Calculated properties

LiFeSe2O6 (I-42d) | r2SCAN+U | normalized volume derivative of the magnetic moment, (V/M)(dM/dV) -0.01 | B 44.5 GPa
Ni6SnSi (P4/mmm) | DFT-r2SCAN | normalized volume derivative of the magnetic moment, (V/M)(dM/dV) 3.45 | B 208 GPa
BiPtTi6 (Pm-3) | DFT-r2SCAN | normalized volume derivative of the magnetic moment, (V/M)(dM/dV) 9.99 | B 135 GPa
Ni4MnSi (C2/m) | DFT-r2SCAN | normalized volume derivative of the magnetic moment, (V/M)(dM/dV) 0.96 | B 199 GPa
La8As3P3N (R-3m) | r2SCAN+rVV10 | normalized volume derivative of the magnetic moment, (V/M)(dM/dV) 0.63 | B 72.1 GPa
NbFe2S3 (P21/m) | r2SCAN+rVV10 | normalized volume derivative of the magnetic moment, (V/M)(dM/dV) 0.47 | B 27.5 GPa
Cr4Sc2Si3C3 (C2/c) | DFT-r2SCAN | normalized volume derivative of the magnetic moment, (V/M)(dM/dV) 3.59 | B 140 GPa
ZrNiBi2O6 (P21/c) | r2SCAN+U | normalized volume derivative of the magnetic moment, (V/M)(dM/dV) 0.00 | B 156 GPa
CoErC (P42/mmc) | DFT-r2SCAN (remark: 4f moments left out) | normalized volume derivative of the magnetic moment, (V/M)(dM/dV) 1.29 | B 140 GPa
NiPS4 (C2/m) | r2SCAN+rVV10 | normalized volume derivative of the magnetic moment, (V/M)(dM/dV) 0.07 | B 30.3 GPa
Ti3FeIr2 (P4/mmm) | DFT-r2SCAN | normalized volume derivative of the magnetic moment, (V/M)(dM/dV) 2.80 | B 205 GPa
Ir3CoY2P4 (P-4m2) | DFT-r2SCAN | normalized volume derivative of the magnetic moment, (V/M)(dM/dV) 2.14 | B 182 GPa
Al24MnCr (C2/m) | DFT-r2SCAN | normalized volume derivative of the magnetic moment, (V/M)(dM/dV) 7.23 | B 80.8 GPa
Ga4Co5Mn (P4/mmm) | DFT-r2SCAN | normalized volume derivative of the magnetic moment, (V/M)(dM/dV) 1.63 | B 175 GPa
Sc12Co6Zn (Im-3) | DFT-r2SCAN | normalized volume derivative of the magnetic moment, (V/M)(dM/dV) 4.01 | B 71.6 GPa
Ti2CoGa (P4/mmm) | DFT-r2SCAN | normalized volume derivative of the magnetic moment, (V/M)(dM/dV) 0.45 | B 143 GPa
hollandite Ru4KO8 | DFT-r2SCAN | normalized volume derivative of the magnetic moment, (V/M)(dM/dV) 0.63 | B 141 GPa
YCo9Si4 (I4/mcm) | DFT-r2SCAN | normalized volume derivative of the magnetic moment, (V/M)(dM/dV) 0.86 | B 199 GPa
CoFeTi2Sb2 (P-4m2) | DFT-r2SCAN | normalized volume derivative of the magnetic moment, (V/M)(dM/dV) 3.05 | B 129 GPa
RhCoHf2 (P4/mmm) | DFT-r2SCAN | normalized volume derivative of the magnetic moment, (V/M)(dM/dV) 1.12 | B 169 GPa
Ti6AuSb (Pm-3) | DFT-r2SCAN | normalized volume derivative of the magnetic moment, (V/M)(dM/dV) 19.2 | B 126 GPa
Fe5Mn (Amm2) | DFT-r2SCAN | normalized volume derivative of the magnetic moment, (V/M)(dM/dV) 0.46 | B 146 GPa
Ga2Ni9Cr (P4/mmm) | DFT-r2SCAN | normalized volume derivative of the magnetic moment, (V/M)(dM/dV) 2.50 | B 203 GPa
Co3Fe2Mn (P4/mmm) | DFT-r2SCAN | normalized volume derivative of the magnetic moment, (V/M)(dM/dV) 0.27 | B 205 GPa